r2SCAN+D3(BJ) predicts that zinc blende AlP [F-43m] (external pressure of 6 GPa) (remark: without LO-TO splitting) has a top zone-centre optical mode of 478 cm⁻¹. In experiments on AlP (F-43m) at ambient pressure, the zone-centre TO phonon is 54.3 meV, or 438 cm⁻¹.